Calculated properties

compound, symmetry, method, lowest optical phonon at the zone centre (negative if imaginary) [cm⁻¹]
monoclinic Ta3VC4, #11, PET-OMAD-S (machine-learned potential), 83.65